At the WC level, CsGaTe2 (space group P-1, no. 2) (remark: doubtful: it includes the strain energy of another functional's geometry) shows a total energy with respect to the C2/c structure of 2.88 meV atom⁻¹.